Bi$_2$S$_2$Se (space group R$\bar{3}$m), two-dimensional crystal, 2 layers
functional: HSE06+D3
⟨d$_{NN}$⟩: 2.787 Å
thickness t measured between outermost atomic centres: 16.37 Å
mean layer spacing: 9.645 Å

PdGa$_5$ (space group I4/mcm), neutral N in an interstitial position, 24-atom cell
functional: DFT-r2SCAN
maximum host-atom displacement: 0.502 Å

CsYCdBr$_6$(11$\bar{2}$0) slab (space group P312), 10.7 Å film
functional: DFT-PBEsol
EA: 3.6 eV

Ir$_5$Rh$_4$Co(101) slab (space group P4/mmm), 10.6 Å film
functional: PET-OMat-S (machine-learned potential)
surface energy σ: 2.5 J m-2

CaH$_2$O$_2$ (space group P2$_1$/c), neutral O-site vacancy (5-fold site), 40-atom cell, from the pure elements
functional: r2SCAN+D3(BJ)
remark: doubtful: it includes the strain energy of another functional's geometry
E$_{form}$: 4.3 eV

NiSiP2 (space group P3m1)
functional: DFT-PBEsol
mean density of states in a window of roughly ±0.4 eV centred on E$_F$: 0.364 states/eV per atom

PbCdSnS3 (space group P3m1), neutral S-on-Pb antisite, 24-atom cell
functional: DFT-HSE06
calculated max. energy gap near E$_F$: 1.255 eV
calculated E$_{LUMO}$ − E$_{HOMO}$: 1.255 eV

Pb$_2$SSe(110) slab (space group I4$_1$/amd), 4.2 Å film
functional: PET-MAD-S 1.6 (machine-learned potential)
surface energy σ: 0.2 J m-2

stannite-type Cu$_2$CdSnSe$_4$, substitutional N impurity at the Se site, 1 in 16
functional: DFT-HSE06
calculated max. energy gap near E$_F$: 0.598 eV
calculated E$_{LUMO}$ − E$_{HOMO}$: 0.000 eV
measured: undoped Cu2CdSnSe4 (stannite, I-42m): band gap 0.9 eV (298 K)

MgYAg$_6$ (space group C2/m)
functional: DFT-PBEsol
mean density of states in a window of roughly ±0.4 eV centred on E$_F$: 0.383 states/eV per atom

Cr$_6$N$_2$AsP (space group I$\bar{4}$2m)
functional: TM
remark: doubtful: it includes the strain energy of another functional's geometry
formation energy from the elements: -0.4 eV per atom

AgAu$_3$Hg$_4$Se$_3$S (space group P1)
functional: DFT-PBEsol
effective mass of electrons: 0.23 m_e

Sc$_3$AgRh$_2$Ge$_3$ (space group Amm2)
functional: SevenNet-l3i5 (machine-learned potential)
formation energy from the elements: -0.9 eV per atom

B2 CoFe, substitutional Au impurity at the Fe site, 1 in 16
functional: DFT-PBEsol
mean density of states in a window of roughly ±0.4 eV centred on E$_F$: 0.781 states/eV per atom
near-E$_F$ spin polarization: -59.63 %
cell spin magnetic moment: 68.76 μB
maximum local spin moment: 2.776 μB

Zn4SSe2Te (space group Amm2)
functional: PBEsol+D3(BJ)
remark: doubtful: it includes the strain energy of another functional's geometry
formation energy from the elements: -0.6 eV per atom

TaW$_4$Mo (space group P$\bar{3}$m1), neutral W-site vacancy (next to 3 Ta and 5 W), 36-atom cell
functional: DFT-HSE06
mean density of states in a window of roughly ±0.4 eV centred on E$_F$: 0.376 states/eV per atom

Hf$_2$RuZn (space group P4/mmm)
functional: DFT-PBEsol
second-order elastic constant C$_{33}$: 198.9 GPa
second-order elastic constant C$_{44}$: 78.35 GPa
Voigt-Reuss-Hill Poisson ratio ν$_{VRH}$: 0.307
aggregate compressional wave velocity V$_P$: 4.460 km s⁻¹
speed of sound (shear waves, polycrystal): 2.355 km s⁻¹
θ$_D$ from elastic constants: 305.0 K

SnSiO$_4$ (space group Cmmm), neutral H in an interstitial position, 24-atom cell, from the pure elements
functional: SevenNet-l3i5 (machine-learned potential)
E$_{form}$: 1.0 eV

FrYS$_2$ (space group R$\bar{3}$m)
functional: HISS
mean atomic volume: 30 Å^3/atom

Ta2GeO6 (space group Cc), In substituting for Ge, 1 in 4
functional: DFT-PBEsol
cell spin magnetic moment: 1 μB
maximum local spin moment: 0.211 μB

Ti$_6$CuZn (space group P4/mmm), neutral Ti on the Cu site, 32-atom cell
functional: DFT-PBEsol
mean density of states in a window of roughly ±0.4 eV centred on E$_F$: 1.315 states/eV per atom

Sc$_4$Ru$_3$Co (space group I4/mmm)
functional: SevenNet-0 (machine-learned potential)
remark: without LO-TO splitting
highest-frequency Γ mode without LO–TO splitting: 276 1/cm

Ba2Mg3Al (space group R-3m), Pb substituting for Al, 1 in 4
functional: DFT-r2SCAN
mean density of states in a window of roughly ±0.4 eV centred on E$_F$: 0.744 states/eV per atom

Sr4Bi2S (space group I4/mmm)
functional: DFT-r2SCAN
formation energy from the elements: -1.4 eV per atom

Rh$_7$Co$_2$(0001) slab (space group P$\bar{3}$1m), 12.8 Å film
functional: r2SCAN+rVV10
remark: not the ground state
mean density of states in a window of roughly ±0.2 eV centred on E$_F$: 1.109 states/eV per atom
near-E$_F$ spin polarization: -4.08 %
maximum local spin moment: 2.301 μB

Ca$_2$YAu$_3$ (space group Cmmm), neutral Y on the Ca site, 24-atom cell
functional: r2SCAN+SOC
mean density of states in a window of roughly ±0.4 eV centred on E$_F$: 0.532 states/eV per atom

Hf$_3$ZrN (space group Pm$\bar{3}$m)
functional: SevenNet-0 (machine-learned potential)
aggregate compressional wave velocity V$_P$: 4.784 km s⁻¹
speed of sound (shear waves, polycrystal): 2.003 km s⁻¹
θ$_D$ from elastic constants: 252.8 K

BaPtSnGe$_2$ (space group I4mm), neutral Ge on the Pt site, 25-atom cell
functional: DFT-PBEsol
mean density of states in a window of roughly ±0.4 eV centred on E$_F$: 0.330 states/eV per atom

PtAl$_4$Si (space group P4/mmm)
functional: WC
mean density of states in a window of roughly ±0.4 eV centred on E$_F$: 0.302 states/eV per atom

NbVMo6 (space group Amm2), Hf substituting for Nb, 1 in 4
functional: OFR2
mean density of states in a window of roughly ±0.4 eV centred on E$_F$: 0.551 states/eV per atom

Hf$_3$NbMo$_2$N$_6$ (space group R3), neutral Hf-site vacancy (site 1 of 3), 48-atom cell
functional: TPSS
mean density of states in a window of roughly ±0.4 eV centred on E$_F$: 0.365 states/eV per atom

ZrVSnSe$_6$ (space group Cm)
functional: r2SCAN+D3(BJ)
net magnetic moment μ: 0.1 μB per atom